formula	system	theory	remark	result
clean (101) face of TiO$_{2}$ in the anatase structure	C atom (bonded to 3 H and C; one of 3 alike) of intact adsorbed AlEt3, adsorbed at an areal density of 0.86/nm²	HSE06 ΔSCF on r2SCAN+rVV10 geometries	not checked against measurements; at best metastable, as a reacted form is lower	C 1s binding energy shift relative to C bonded to 3 H and C in gas-phase AlEt3 -0.84 eV
praseodymium-doped ZrO$_{2}$, monoclinic P21/c polymorph, 12.5% cation-site substitution, 3.12% of O sites vacant as compensation	fully relaxed, single Zr$_{28}$Pr$_{4}$O$_{62}$ SQS	r2SCAN+rVV10	not checked against measurements	K$_{VRH}$ 170 GPa; shear modulus (Voigt–Reuss–Hill average) 80 GPa
the gas-phase addition Ta((CH3)3CN)(N(CH3)2)3 + Si2H6 → Ta(SiH3NC(CH3)3)(N(CH3)2)3(SiH3)	-	PW6B95-D3(BJ)//ωB97X-D3(BJ)	not checked against measurements; a lower saddle may exist	ΔH‡(298 K) relative to separated reactants on the singlet surface 97.6 kJ mol⁻¹
anatase TiO2 with 1 Gd for Ti and 1 interstitial H in 16 formula units	lowest arrangement found, stress-free, space group P1, the ideal anatase cell's axes a ≤ b	LDA	not checked against measurements; functionals disagree on whether it's polar; the cell is polar, so this may be a frozen ferroelectric's response; includes local shifts around the defects	ionic polarization calculated from formal charges 1.7 μC cm⁻²
amorphous In-Ga oxide (In:Ga = 1:5)	Ga atom (bonded to 4 O at 1.80 to 1.93 Å), defect-free, quenched sample 4	LAK on r2SCAN geometries	such values missed their lab check; a learned potential made the glass	⁷¹Ga NMR quadrupolar coupling parameter C_Q 33.6 MHz
initially bare TiN(111), ending in Ti, then modified (N replaced by 3 Cl: 3.2 per nm²)	recoil ejection of Cl from the surface, 5.047 eV Cl recoil perpendicular to and away from the surface, outermost site, 3 Cl–Ti surface bonds, cell area 0.93 nm², 0 K, one run	r2SCAN molecular dynamics	-	force on chlorine directed back towards the surface at 107.48 fs 0.38 eV/Å
uncoated GaN(10-10) substrate	ordered monolayer of the thiol C11H22S (R-SH → RS* + H*, R = undec-10-enyl, H* on a surface anion)	r2SCAN+rVV10 on rev-vdW-DF2 geometries	not checked against measurements; a small difference, which magnifies errors	differential reaction energy per molecule from 2.43 to 3.04 molecules/nm² (negative = favorable) -4.3 eV; differential reaction energy per molecule from 3.04 to 4.06 molecules/nm² (negative = favorable) -3.5 eV
amorphous In-Zn oxide (In:Zn = 1:3)	O atom (bonded to 1 In and 3 Zn at 1.94 to 2.10 Å), defect-free, quenched sample 5	LAK on r2SCAN geometries	such values missed their lab check; a learned potential made the glass	oxygen-17 quadrupolar coupling C_Q 1.09 MHz